Calculated properties

## Al1 Ga3 Mn3 O12 Y1 (space group #148)
DFT-r2SCAN results
remark: not the ground state
ΔE_f: -2.45 eV atom⁻¹

## As2 Ga3 N1 (space group #25), V_N× center, 24-atom cell, from the pure elements
DFT-PBEsol results
formation energy: 1.43 eV

## Al5 Cu7 Zr1 (space group #5), V_Cu× center (site 1 of 3), 26-atom cell
DFT-PBEsol results
density of electronic states g(E) within roughly 0.4 eV on either side of the Fermi level: 0.340 states/eV per atom

## Ge1 Ni2 Zn2(10-10) slab (space group #164), 13.6 Å film
DFT-r2SCAN results
mean nearest-neighbour distance: 2.382 Å
slab thickness d between the centres of the outermost atoms: 12.32 Å
shortest interatomic distance: 2.252 Å